Simulation summary

diamond (carbon), complex of substitutional Mg and substitutional Be, charge +1, spin 1/2, about Cs symmetry, nucleus: C with 4 C at 1.53 to 1.55 Å, 2.37 Å from the atom with the most spin, mean of 2 alike by DD-PBE0 on HSE06 geometries -> ¹³C Fermi contact term a 20.0 MHz, ¹³C anisotropic hyperfine parameter b (A∥ = a + 2b) 4.41 MHz, Voronoi spin population of the atom 0.032 electrons
zinc-blende carborundum, complex of P on the Si site and B on the C site, 3C polytype, charge +1, spin 1/2, about Cs symmetry, nucleus: C with 4 Si at 1.88 to 1.89 Å, 3.08 Å from the atom with the most spin, mean of 2 alike by r²SCAN on HSE06 geometries (remark: probably depends on the cell's size; in a test radical the isotropic part was over 25% off the all-electron value) -> ¹³C Fermi contact term a 3.81 MHz, ¹³C anisotropic hyperfine parameter b (A∥ = a + 2b) 2.61 MHz